Q: What does DFT-HSE06 give for a (11$\bar{2}$0)-oriented surface of trigonal PbMnTeO$_6$ [P312] (film thickness 5.1 Å) (remark: not the ground state)?
A: The net spin moment is 0.33 μ_B/atom.

Task: estimate the HSEsol result for CaFAt [P4/nmm].
Answer: theoretical energy band gap 3.81 eV

Task: estimate the DFT-r2SCAN result for tetragonal TlMgCsF$_4$ [I4mm].
Answer: unit-cell edge length a 4.066 Å and c lattice constant 14.91 Å

Q: What does PBEsol+D3(BJ)-ATM give for an In$_{\mathrm{Sb}}$ center (8-fold site) in tetragonal AuUSb$_2$ [P4/nmm] (1/16 substitution)?
A: The electronic DOS in a window of about ±0.4 eV centered on the Fermi energy is 1.684 states/eV per atom, the spin polarisation near the Fermi level is 1.35 %, the net spin magnetization integrated over the cell is 0.538 Bohr magnetons and the maximum spin magnetic moment on a single atom is 2.153 Bohr magnetons.

Task: estimate the DFT-HSE06 result for a La$_{\mathrm{Mo}}$ center in hexagonal MoMgN$_2$ [P6$_3$/mmc] (1/8 substitution) (remark: doubtful: the moment doesn't fit the electron count, so bands are partly filled on this k-mesh).
Answer: theoretical highest occupied to lowest unoccupied eigenvalue gap 0.000 eV, net spin magnetization integrated over the cell 2.77 Bohr magnetons and maximum spin magnetic moment on a single atom 0.631 Bohr magnetons

Q: What does HISS give for a (100)-oriented surface of tetragonal CrNa$_2$KO$_4$ [I$\bar{4}$2m] (film thickness 8.6 Å)?
A: The maximum spin magnetic moment on a single atom is 0.866 Bohr magnetons.

Q: What does DFT-PBEsol give for a C$_{\mathrm{N}}^{×}$ center (site 3 of 3) in tetragonal ZrHf$_4$C$_2$N$_3$ [I4mm] (50-atom supercell, referenced to the pure elements)?
A: The defect formation enthalpy ΔH$_f$ is 1.52 eV.

Task: estimate the DFT-r2SCAN result for a thin (11$\bar{2}$0)-oriented layer of SnTi$_2$N (~8 Å thick, indexed on the ordered crystal's axes, outermost Sn replaced by Ge).
Answer: net spin moment 0.09 μ_B/atom

Task: estimate the DFT-r2SCAN result for tetragonal NiCo$_2$Pt$_{12}$ [I4/m].
Answer: net spin moment 0.66 μ_B/atom

Q: What does DFT-HSE06 give for a neutral B interstitial in Mg3Y3RhPd2 [P31m] (27-atom cell)?
A: The electronic DOS in a window of about ±0.4 eV centered on the Fermi energy is 0.549 states/eV per atom.

Q: What does r2SCAN+rVV10+SOC give for an As$_{\mathrm{P}}$ center in orthorhombic GaSrP [Pnma] (1/8 substitution) (remark: doubtful: it includes the strain energy of another functional's geometry)?
A: The ΔE$_{sub}$ is 0.00 eV.

Q: What does HSE06+D3(BJ) give for a neutral Ta vacancy in HfTaSnS6 [P3m1] (36-atom cell)?
A: The electronic DOS in a window of about ±0.4 eV centered on the Fermi energy is 0.160 states/eV per atom.

Task: estimate the DFT-HSE06 result for a (001)-oriented surface of orthorhombic Ga$_5$CrTi$_6$ [Immm] (film thickness 18.0 Å).
Answer: E$_{vac}$ − E$_F$ 4.39 eV

Q: What does DFT-HSE06 give for rhombohedral Ni$_9$Co$_3$Fe$_4$ [R$\bar{3}$m]?
A: The formation energy per atom is -0.22 eV/atom.

Q: What does r2SCAN-L give for neutral vanadium on the palladium site in monoclinic PdVTi$_3$Si$_3$ [Pm] (periodic cell with 32 atoms)?
A: The electronic DOS in a window of about ±0.4 eV centered on the Fermi energy is 0.777 states/eV per atom.

Q: What does HISS give for a (110)-oriented surface of tetragonal RuMn$_4$Nb$_5$ [P4/mmm] (film thickness 6.5 Å)?
A: The net spin moment is 0.62 μ_B/atom.